Calculated properties

Compound & Case & Theory & Remark & Lowest segregation energy, referenced to an interstitial site in bulk Si (negative values favour segregation) [eV] \\
\hline
interstitial H at the Σ3 (112)[1-10] symmetric tilt grain boundary in diamond-cubic Si & q = 0, areal solute density of 1 per 1.45 nm² & HSE & not checked against measurements & -0.70 \\